Simulation summary

Calculations on a neutral Ga vacancy defect (next to 4 As) in InGa2N2As in P3m1 (48-site supercell) with LDA (remark: doubtful) yield a net μ_spin per cell of 0.332 Bohr magnetons and a largest on-site spin moment of 0.033 Bohr magnetons.

With r²SCAN+SOC, we obtain for Bi substituting for Te in Cu2Te in C2/m (1 in 8) an average DOS within approximately ±0.4 eV of the Fermi level of 0.247 states/eV per atom.

With PBEsol, we obtain for Ga5AlAs2Sb4 in Pm a shear modulus (VRH average) of 32.26 GPa, a Young's modulus (Voigt–Reuss–Hill average) of 81.23 GPa, a Poisson's ratio (Voigt–Reuss–Hill average) of 0.259 and a H_V (empirical estimate) of 4.871 GPa.

With MACE-MPA-0 (machine-learned potential), we obtain for O-site Br (6-fold site) in SrCu2O3 in Pmmn (on 1 of 24 sublattice sites) a substitution energy of 2.86 eV.